compound & symmetry & case & method & result \\
\hline
Mg3SiS & Imma & - & GGA-PBEsol & average volume per atom 21 Å^3/atom \\
HgZn4S4Se & Imm2 & (100) surface, 5.8 Å film & PET-OMAD-S (machine-learned potential) & surface energy σ 0.5 J/m2 \\
Fe5CoAl6 & Cmmm & - & r²SCAN & average volume per atom 12 Å^3/atom \\
Pd₄Ni₅ & I4/mmm, tetragonal & - & HISS & electronic DOS in a window of about ±0.4 eV centered on the Fermi energy 0.240 states/eV per atom; spin polarization near E_F -17.67 %; largest local spin magnetic moment μ_spin 0.995 Bohr magnetons \\